Computed values

compound; system; theory; remark; result
bare molybdenum(110); "reaction AlCl3 → AlCl2* + Cl* at a full inhibitor layer of (dimethylamino)trimethylsilane (bound by SiMe3(NMe2) → SiC5H14N* + ½ H2; 2.0 per nm²), surface cell area 1.54 nm²"; rev-vdW-DF2//r²SCAN+rVV10; "not checked against measurements; a higher saddle may lie on the way; the inhibitors move aside, over an unknown barrier"; "transition-state energy (relative to the separated reactants) -2.13 eV; shift of the transition-state energy by the inhibitor (inhibited less uninhibited surface, each at its best site) 0.29 eV"
amorphous SiO2 with 4.1 OH per nm²; "GaCl3 adsorbed on a full inhibitor layer of (dimethylamino)trimethylsilane (bound by SiMe3(NMe2) + H* → SiC3H9* + C2H7N; 2.8 per nm²), less one molecule per cell,, 1.45 nm² cell"; transition-state theory on r²SCAN+rVV10; "not checked against measurements; one patch of a glass that a learned potential made; the slab has a lower form; with estimated vibrations"; "Arrhenius activation energy of molecular desorption (250 °C) 1.12 eV; log10 of the prefactor of molecular desorption in s⁻¹ (250 °C) 17.9; log10 of the rate constant of molecular desorption in s⁻¹ (150 °C) 4.5; log10 of the rate constant of molecular desorption in s⁻¹ (250 °C) 7.1; log10 of the rate constant of molecular desorption in s⁻¹ (350 °C) 8.8"
amorphous WO3 with 4.1 × 10¹⁴ OH/cm² (model of W native oxide); reaction Mo(PhEt)2 → Mo(PhEt)* + PhEt (Mo(PhEt)2 = bis(ethylbenzene)molybdenum), surface cell area 1.46 nm²; r²SCAN+rVV10; "this method missed its lab check on barriers; a lower path may exist; an electron probably moves on adsorption; from a constrained structure, not a true saddle; its electronic state is in doubt; one patch of a glass that a learned potential made; the adsorbed molecule is an ion"; activation barrier (from the adsorbed state) 1.07 eV
amorphous HfO2 with 6.7 OH/nm²; "tetrakis(dimethylamido)hafnium adsorbed on a full inhibitor layer of butyl(dimethylamino)dimethylsilane (bound by SiMe2(nBu)(NMe2) + H* → SiC6H15* + C2H7N; 2.5 per nm²), surface cell area 1.19 nm²"; transition-state theory on rev-vdW-DF2//r²SCAN+rVV10; "not checked against measurements; one patch of a glass that a learned potential made; with estimated vibrations"; log10 of the rate constant of molecular desorption in s⁻¹ (150 °C) 12.1
β-Si3N4(0001) with 6.0 OH and 6.0 NH per nm²; "MoCl5 adsorbed on a full inhibitor layer of bis(dimethylamino)dimethylsilane (bound by SiMe2(NMe2)2 + H* → SiC4H12N* + C2H7N; 2.0 per nm²), 1.50 nm² cell, gas at 10 Pa"; transition-state theory on r²SCAN+rVV10; "not checked against measurements; the slab has a lower form; with estimated vibrations"; log10 of the equilibrium fractional coverage by the intact molecule, ignoring reactions (400 °C) -8.6
amorphous Si2N2O slab bearing NH2 (1.7 nm⁻²), OH (3.4 nm⁻²) and NH (3.4 nm⁻²); bis(ethylbenzene)molybdenum adsorbed, surface cell area 1.18 nm²; r²SCAN+rVV10; "one patch of a glass that a learned potential made; the slab has a lower form"; "change in the cell's dipole moment on adsorption (positive if its positive end points outward) 0.29 e Å; zero-point correction to the adsorption energy 0.04 eV; harmonic entropy of adsorption (250 °C, 1 bar) -193 J/(mol K)"
O-covered TiN(111) (1 ML O in the sites the next N layer would occupy), 1/3 of the O carrying H; reaction CoCp(CO)2 → Co(C5H5)(CO)* + CO (CoCp(CO)2 = dicarbonyl(cyclopentadienyl)cobalt), surface cell area 0.93 nm²; r²SCAN+rVV10; "not checked against measurements; a structure isn't fully relaxed"; "reaction energy (from the separated reactants to the adsorbed products) 0.83 eV; desorption energy of the gaseous product 0.29 eV"
bare tungsten(110); "reaction [C4H9S]* + HfCp(NMe2)3 → NMe2* + [C4H9S]Hf(C5H5)(NMe2)2 (HfCp(NMe2)3 = (cyclopentadienyl)tris(dimethylamido)hafnium) at a full inhibitor layer of butanethiol (bound by BuSH → C4H9S* + ½ H2; 6.1 per nm²), surface cell area 1.48 nm²"; rev-vdW-DF2//r²SCAN+rVV10; "not checked against measurements; an inhibitor lifts off the surface, over an unknown barrier; from a constrained structure, not a true saddle"; "transition-state energy (relative to the separated reactants) 8.49 eV; activation barrier (from the adsorbed state) 8.96 eV"